At the r²SCAN+rVV10 level, the reaction O-H* + Ni(iPr-amd)2 → O-Ni(iPr-amd)* + HiPr-amd (first ligand exchange; iPr-amd = N,N'-diisopropylacetamidinato) on α-cristobalite SiO2(101) with 4.9 single silanols per nm² (1.63 nm² cell) (remark: not checked against measurements) shows a reactant adsorption energy (negative if bound) of -1.48 eV, an E(separated products) − E(separated reactants) of -0.42 eV and an overall reaction energy at the best site found, separated reactants to separated products of -0.64 eV.
According to PBE0-D3(BJ)//ωB97X-D3(BJ), the gas-phase formation of RuBrCl₃ and HCl from RuCl₄ and HBr by protonolysis (remark: the same calculation in ωB97M-V missed its lab check on transition metals' reaction enthalpies; a ground state's spin is unsure) has a ΔH of reaction at 298 K of -20.5 kJ mol⁻¹.
According to PBEsol on HSE06 geometries, Li on Zn's site next to a vacancy of Zn in wurtzite ZnO (P63mc) (charge -1, spin 1, about C1 symmetry, nucleus: Zn with 4 O at 1.95 to 1.97 Å, 1.97 Å from the atom with the most spin, the lower in isotropic coupling's size of 2 such) has a zinc-67 nuclear quadrupole coupling constant (NQCC) of 3.62 MHz and a net spin within the atom's Voronoi cell of 0.021 electrons.
At the ωB97M-V/SMD//B3LYP-D4 level, the aqueous cleavage of the In-O bond of In(OH)2(H2O)-OIn(OH)2(H2O) (a cluster model of In2O3) by water (helped by NH3) (3 further explicit waters, etchant at 1 mol/L, hydrolysis) (remark: this method missed its lab check; rough, as its top isn't a saddle; the metal has fewer neighbors than in many solids, so may react far more easily than its film; the metal may hold too few waters; ωB97M-V's barriers on metals are below measured ones; forms with a further bridge, which can be much lower, were left out) shows a contribution of implicit solvation to the free energy of activation at 25 °C of -22.1 kJ mol⁻¹, a ZPE contribution to ΔG‡ at 25 °C of 5.7 kJ mol⁻¹, a finite-temperature enthalpy correction to the Gibbs free energy barrier (without ZPVE) at 25 °C of -2.3 kJ mol⁻¹ and an entropic barrier −TΔS‡ at 25 °C of 5.0 kJ mol⁻¹.
According to binary-encounter-Bethe (BEB) theory on G0W0 levels//ωB97X-D3(BJ), gaseous IrHCl (name: chlorohydridoiridium) (remark: not checked against measurements) has a Maxwellian EII rate coefficient at kT_e = 2 eV of 5.2e-16 m³/s, a Maxwellian EII rate coefficient at kT_e = 3 eV of 3.7e-15 m³/s, a Maxwellian EII rate coefficient at kT_e = 5 eV of 2.1e-14 m³/s and a Maxwellian EII rate coefficient at kT_e = 10 eV of 9.3e-14 m³/s.
According to r2SCAN, a gold dopant on a gallium site in gallium phosphide (ground-state configuration in each charge state) (remark: the spin is unsure; not checked against measurements) has a V_rel (q = 0) of 2.6 Å³, a minimum dE_f/dε over defect orientations for biaxial tensile strain in the (001) plane, charge state 0 of -54 meV/%, a largest (most positive or least negative) strain derivative of the formation energy among defect orientations, (001) biaxial tension, q = 0 of 2 meV/%, a rate of change of the formation energy with uniaxial-stress tensile strain along [110], q = 0, lowest value over orientations of -65 meV/% and a strain derivative of the defect formation energy for uniaxial stress along [110] (tensile strain positive), charge state 0, maximum over defect orientations of 12 meV/%.
At the r2SCAN level, a Ga atom (bonded to 4 O; 3.46 Å from the defect) at interstitial H (charge +1; as a hydroxyl; nearest metals Ga at 2.3 Å, Zn at 2.4 Å, Zn at 2.5 Å, Ga at 2.7 Å and Ga at 2.8 Å) in a-Ga-Zn-O (cation ratio Ga:Zn = 1:1) (remark: such values missed their lab check; a learned potential made the glass) shows a ⁷¹Ga quadrupole coupling constant (C_Q) of 36.1 MHz and an asymmetry parameter of the nuclear quadrupole interaction of 0.11.
According to transition-state theory on HSE06-D3(BJ)//r²SCAN+rVV10, the reaction O-H* + Ti(OiPr)4 → O-Ti(OiPr)3* + iPrOH (first ligand exchange) on chlorinated α-Al₂O₃(0001) with 5.1 terminal Cl/nm² and 5.1 bridging OH/nm² (A = 1.37 nm² per surface cell) (remark: r2SCAN+rVV10 missed its lab check on barriers; a higher saddle may lie on the way; a lower path may exist; the saddle covers only a later part of the step) has a log k (base 10, s⁻¹) relative to an intermediate as the starting state, T = 100 °C of -33.8, a log k (base 10, s⁻¹) relative to an intermediate as the starting state, T = 200 °C of -23.8, a log k (base 10, s⁻¹) relative to an intermediate as the starting state, T = 300 °C of -17.3 and a log k (base 10, s⁻¹) relative to an intermediate as the starting state, T = 400 °C of -12.7.
At the HSE06 level, the aluminum vacancy complexed with a zinc dopant on an aluminum site in aluminum nitride (charge 0, spin 1, about Cs symmetry, nucleus: N with 2 Al at 1.85 Å and 1 Zn at 1.98 Å, 3.51 Å from the atom with the most spin) (remark: the ground state is unsure; may be spin-contaminated) shows a ¹⁴N isotropic hyperfine coupling constant of -10.5 MHz, an axial part b of the ¹⁴N hyperfine interaction (A∥ = a_iso + 2b) of -17.6 MHz, a quadrupolar coupling constant CQ for nitrogen-14 of 6.11 MHz, a nuclear quadrupole coupling asymmetry η of 0.04, a net spin within the atom's Voronoi cell of -0.787 electrons and a PAW-sphere s spin population of the atom of -0.017 electrons.
According to r2SCAN, an In atom (bonded to 5 O; to 6 O without the defect; 2.39 Å from the defect) at an O vacancy (charge 0; the missing O was bonded to 4 In; nearest metals In at 1.4 Å, In at 2.0 Å, In at 2.4 Å, In at 2.5 Å and Zn at 3.3 Å) in a-In-Zn-O (cation ratio In:Zn = 1:1) (remark: not checked against measurements; a learned potential made the glass; with the core hole its sign may differ) has an initial-state In 1s binding energy relative to the average for indium in the defect-free film of 0.28 eV and an initial-state ΔBE(In 1s) vs. the same atom without the defect of 0.39 eV.
According to r²SCAN+rVV10, an MFM capacitor at V = 0 (film: Pca21 Hf₀.₅Zr₀.₅O₂ (001), both electrodes: W (110)) (8 cation planes thick, ordered alloy, bcc W strained to fit the film, abrupt single-domain model, polarization counted from cubic fluorite, with 1/2 O added for each outermost cation at its top interface, at the top electrode) (remark: this method missed its lab check; includes any change in the interface's bonding) has an electron barrier with polarization pointing away from the electrode minus that with it pointing toward the electrode of 0.18 eV and an effective screening length of 0.014 Å.
According to harmonic transition-state theory on RPBE//rev-vdW-DF2, the reaction MoO2Cl2* → MoOCl2* + O* on Mo(110) precovered with 3.6 CH3 per nm² (1.12 nm² cell) (remark: may be too fast, as any rise to the separated fragments isn't counted) has a base-10 logarithm of the forward reaction rate constant in s⁻¹ at 200 °C of 12.5, a base-10 logarithm of the forward reaction rate constant in s⁻¹ at 300 °C of 12.6, a base-10 logarithm of the forward reaction rate constant in s⁻¹ at 400 °C of 12.6 and a log10 of the reactive sticking coefficient at 300 °C, neglecting site blocking by the layer of 0.0.
According to r²SCAN on HSE06 geometries, a vacancy complexed with gallium at a substitutional site in germanium (at the measured lattice, charge -2, spin 1/2, about Cs symmetry, nucleus: Ge with 4 Ge at 2.45 to 2.52 Å, 2.52 Å from the atom with the most spin, mean of 2 alike) (remark: probably depends on the cell's size; sensitive to the k-mesh) has a net spin within the atom's Voronoi cell of 0.059 electrons.
At the optB88-vdW//rev-vdW-DF2 level, the reaction Cu(hfac)(cod)(g) + SiH4(g) → Cu(s) + SiH3OC(CF3)(CHC(CF3)(O))(g) + cod(g) + 1/2 H2(g) (cod: 1,5-cyclooctadiene, hfac: hexafluoroacetylacetonate) (remark: this method missed its lab check, putting depositions too far uphill) shows a ΔE_elec of reaction of -0.22 eV, a reaction free energy at 200 °C with each gas at 1 bar of -0.70 eV, a reaction free energy at 300 °C with each gas at 1 bar of -0.81 eV and a reaction free energy at 400 °C with each gas at 1 bar of -0.91 eV.
According to r2SCAN, a single interstitial In atom in a-TiSi (inserted into the largest voids, then relaxed, average over sites) (remark: a learned potential made the glass) has a Bader charge of In at rest of -0.28 e, a volume of the Bader basin of In at its resting site of 20.7 Å³, an In magnetic moment at the energy minimum of 0 μB and a shortest interatomic distance from In after relaxation of 2.65 Å.
At the DD-PBE0 on r²SCAN geometries level, an extra Mo atom in amorphous Na2Si2O5 (mean over cells' lowest sites) (remark: not checked against measurements; a learned potential made the glass; this method may prefer other sites) shows a charge-state transition level (1+/0) referenced to the VBM of 5.74 eV.
At the HSE06 level, a vanadium dopant on a boron site in zinc-blende boron nitride (charge 0, spin 1, about Td symmetry, nucleus: V with 4 N at 1.83 Å, part of the defect and with the most spin) (remark: transition-metal guests' couplings missed their lab check; the orbital term is left out, and may be large) shows an axial anisotropy (A∥ − A_iso)/2 of the ⁵¹V hyperfine tensor of 0.00 MHz.
According to RPBE//r²SCAN+rVV10, the reaction Zr* + 4 F* + 4 SiCl4(g) → Zr vacancy + ZrCl4(g) + 4 SiFCl3(g) at a top Zr atom (originally bonded to 6 F; already out on the surface, 6.4 Å from its lattice site) on fluorinated monoclinic ZrO₂(-111) surface at a F coverage of 18.0 nm⁻² (reconstructed surface, 1.33 nm² cell) (remark: r2SCAN+rVV10 missed its lab check on which materials etch; the surface has many rebuilt forms, and lower ones may exist; the surface is metastable, as it has a lower form) has an energy of the overall reaction per atom removed of 0.02 eV.
According to r2SCAN, a tungsten dopant on a gallium site in monoclinic gallium oxide (on the octahedral Ga site, q = +2, 1 unpaired e⁻) has a smallest eigenvalue of the on-site force-constant matrix of W of 28.8 eV/Å², an on-site force constant of W along the intermediate principal axis of 34.8 eV/Å² and an on-site force constant of W along the stiffest direction of 42.5 eV/Å².
According to PBE0-D3(BJ)//ωB97X-D3(BJ), the gas-phase dissociation Se(NH2)(OtBu) → Se(NH2) + OtBu (remark: not checked against measurements) has a ΔE_diss(0 K) of 2.16 eV.
According to r²SCAN on r²SCAN+rVV10 geometries, an Al atom (in AlCl2; bonded to 2 Cl, and to 2 O of the surface) of reacted AlCl3 (split into AlCl2 (on Hf and O) and Cl (on Hf)) on bare monoclinic HfO2(001) (coverage 0.95 per nm²) (remark: the surface is metastable, as it has a lower form; other products may be lower) has a Bader atomic charge q(Al) in the electronic ground state of 2.44 e, a Bader charge of Al with the core hole (hole charge included) of 2.78 e and a ΔN_Bader of the adsorbate (core-hole state minus ground state, overestimates charge transfer) of 0.31.
According to r²SCAN+rVV10, the reaction OH* + NH3 → NH2* + H2O (surface group's replacement) on hydroxylated anatase TiO₂(001) (4.7 terminal OH nm⁻²) (A = 1.28 nm² per surface cell) (remark: not checked against measurements) has a reactant adsorption energy (negative if bound) of -0.86 eV, an E(separated products) − E(separated reactants) of 0.80 eV, an E_rxn with the gaseous product still adsorbed, relative to the separated reactants of 0.15 eV and an E_des of the gaseous product of 0.64 eV.
At the r2SCAN level, an added Sb atom in a-SiBCN (8% H) (most stable site in each amorphous cell, cell-averaged) (remark: not checked against measurements; the glass is a bond-switching model; the guest binds to a flaw of the glass in some cells; an electronic state is unsure; charge or spin leaves the guest in some cells) shows a charge-state transition level (1+/0) referenced to the VBM of 0.67 eV.
According to r2SCAN, a boron dopant on a selenium site in cubic ordered Mg₀.₁₂₅Zn₀.₈₇₅Se (F-43m) (ordered-alloy host, Wyckoff position 16e, coordinated by 4 Zn atoms (mean bond length 2.47 Å)) has a QTAIM charge of the B atom with the defect in the +3 charge state of 0.46 e, a QTAIM charge of the B atom with the defect in the 0 charge state of -0.41 e and a QTAIM charge of the B atom with the defect in the -2 charge state of -0.67 e.
According to ωB97M-V/SMD//B3LYP-D4, the second saddle point along the aqueous acid-hydrolysis pathway for Si-O bond scission in Si(OSiH₃)₂F-OSiH₃ by H₃O⁺ (SiO₂ cluster model) (3 further explicit waters, etchant at 1 mol/L, associative path; at this point: 2 H transfers) has a Si(central)–O(leaving) Wiberg index of 0.72, an IAO-derived charge of the silicon center of 1.93 e and an IAO charge on the leaving O of -1.01 e.
At the r²SCAN+rVV10 level, V/1T-TiS₂ monolayer with one upper-face S monovacancy (one V atom, no substrate) (relaxed adsorption configuration, approached from below) shows a net Bader charge of V of 1.26 e, a site-projected moment of V (Hirshfeld scheme) of 2.61 μB, a net spin moment of 1.01 μB and a d_min(V–S) of 2.30 Å.
According to r²SCAN on HSE06 geometries, a gallium dopant on a zirconium site complexed with a carbon dopant on an oxygen site in monoclinic zirconia (charge 0, spin 1/2, on the O site with 3 Zr at a mean 2.09 Å, about C1 symmetry, nucleus: Ga with 3 O at 1.86 to 1.99 Å and 1 C at 1.92 Å, part of the defect, 1.92 Å from the atom with the most spin) (remark: this charge is never the stable one) has a CQ(⁶⁹Ga) of -54.6 MHz and a net spin within the atom's Voronoi cell of 0.003 electrons.
At the HSE06 level, lithium at a substitutional site in diamond (carbon) (net spin moment: 2 μB for charge -1, 1 μB for charge -2) shows a charge-state transition level (1−/2−) referenced to the VBM of 3.30 eV and a charge-state transition level (1−/2−) under the CBM of 1.99 eV.
According to r²SCAN+rVV10, a surface Pt atom (bonded to 9 Pt, and to F of the adsorbate; 0.1 Å above the adsorbate-free surface's top heavy atom; one of 2 alike) beside reacted F2 (split into 2 × F (on Pt)) on bare Pt(111) (coverage 0.94 per nm²) (remark: other products may be lower) has a shortest Pt–Pt bond length of 2.78 Å, a longest Pt–Pt bond of 2.83 Å and a bond length between surface Pt and adsorbate F of 1.94 Å.
According to DD-r²SCAN, the arsenic vacancy complexed with a beryllium dopant on a gallium site in gallium arsenide (ground-state configuration in each charge state) has an algebraically smallest eigenvalue of Pij, the elastic dipole tensor, in the 0 charge state (positive if the crystal expands) of -16.6 eV, an intermediate eigenvalue of the elastic dipole tensor in charge state 0 (positive for lattice expansion) of -6.2 eV and a largest principal value of the elastic dipole tensor in charge state 0 (positive for lattice expansion) of -3.0 eV.
At the HSE06 level, a vacancy of F next to a vacancy of F in CaF2 (Fm-3m) (in its lowest form at each charge) (remark: the supercell may bias an open shell's anisotropy; not checked against measurements) shows a lowest principal value of the force dipole tensor at defect charge q = -1, Fermi level at the top of the valence band (positive when it dilates the crystal) of 4.4 eV, an intermediate principal component of the defect elastic dipole in charge state -1, Fermi energy at the valence-band maximum, positive for a defect that expands the host of 4.7 eV and a largest principal value of the elastic dipole tensor in charge state -1 with the Fermi level at the VBM (positive for lattice expansion) of 5.9 eV.
According to PBEsol, rock-salt MgO with 2 Y for Mg and 1 Mg vacancy in 16 formula units (lowest arrangement found, stress-free, space group C2, pseudocubic axes a ≤ b ≤ c) (remark: not checked against measurements) has a lattice parameter a of 4.286 Å, a unit-cell edge length b of 4.324 Å, a c-axis lattice constant of 4.324 Å, a V_cell/Z of 20.04 Å³ and a largest departure of a unit-cell angle from 90° of 0.4 deg.